Calculated properties

Within PET-OMat-S (machine-learned potential), tetragonal BVS4 (#82) is found to have a lowest Γ-point phonon frequency excluding acoustic modes (imaginary reported as negative) of 90.86 1/cm.
Within MACE-MPA-0 (machine-learned potential), orthorhombic Hf2NbTi2C5 (#44) is found to have a lowest Γ-point phonon frequency excluding acoustic modes (imaginary reported as negative) of 131.9 1/cm.
Within PET-OMat-S+D3(BJ) (machine-learned potential), monoclinic W2MoS4Se2 (#8) is found to have a lowest Γ-point phonon frequency excluding acoustic modes (imaginary reported as negative) of 100.9 1/cm.
trigonal ordered Sc0.5In0.5N (#156) was studied in DFT-PBEsol, where its lowest Γ-point phonon frequency excluding acoustic modes (imaginary reported as negative) equals 122.0 1/cm.